DFT results

1. In3Ga2P2Sb3 (C2): r2SCAN meta-GGA directional harmonic mean hole mass ⟨1/mh*⟩⁻¹ 0.085 mₑ
2. GeO2 (I-4m2): vdW-DF3-opt1 theoretical direct gap Eg,dir 3.739 eV; vs measured: GeO2 (rutile, P42/mnm): band gap = 4.68 eV
3. Ca3AsBrCl2 (P4/mmm): DFT (PBEsol) theoretical direct gap Eg,dir 1.543 eV
4. Bi2O2S (P-3m1): DD-RSH-CAM theoretical direct gap Eg,dir 2.930 eV
5. BeHgS2 (Cm), +1.5% biaxial strain in the (001) plane, other dimensions held: DFT (PBEsol) lowest q = 0 optical phonon frequency ν_opt (minus sign if imaginary) 26.16 cm-1
6. Fr2MnI5Cl (I4mm): HSE06 hybrid DFT formation enthalpy -1.12 eV/atom
7. Cs2SnHgBr6 (R-3), +3.6% (0001) biaxial strain: DFT (PBEsol) cell volume per atom 36.6 Å³ per atom
8. moissanite-6H (SiC), +1% (10-10) biaxial strain: HSE06 hybrid DFT theoretical direct gap Eg,dir 4.123 eV; vs measured: unstrained SiC (3C, F-43m): smallest direct gap = 5.8 eV (X5v-X1c critical point transition, assigned with band calculation, reflectivity)
9. Ta2Se (P4/nmm): rVV10 D(E) averaged from about 0.4 eV below to about 0.4 eV above EF 0.598 states/eV per atom
10. L1₂-ordered Pd3Ag: LDA+SOC D(E) averaged from about 0.2 eV below to about 0.2 eV above EF 1.079 states/eV per atom
11. Hg4SeTe3 (P3m1): DFT-LDA theoretical bandgap energy 0.00 eV
12. HfZrTi2S8 (P3m1), under uniaxial strain of -1% in the [11-20] direction: r2SCAN+D3(BJ) average strain perpendicular to the loading direction 0.181 %
13. ZrNi6Si4 (P-6m2): r2SCAN+rVV10 cell volume per atom 11.9 Å³ per atom
14. Sc2MnAgC (P4/mmm), under uniaxial strain of +0.5% in the [001] direction: DFT (PBEsol) total magnetic moment per atom 0.00 μB per atom
15. Sr2Pt3Cu (R-3m): HSE06 hybrid DFT theoretical bandgap energy 0.00 eV
16. Na2MgSnSe4 (I-4), under 1 GPa: DD-r2SCANH theoretical direct gap Eg,dir 3.537 eV